{"formula": "gaseous V(NtBu)I3", "xc": "PBE0-D3(BJ)", "V-N distance (centre to ligand) [Å]": 1.582, "V-I distance (centre to ligand) [Å]": 2.510, "intrinsic atomic orbital charge on the central V [e]": 0.86, "Bader charge on the central V [e]": 1.64}